{"formula": "O7 Ru2 Sr3", "sg": "Ccce", "xc": "r²SCAN", "states at the Fermi level [per eV per atom]": 0.24}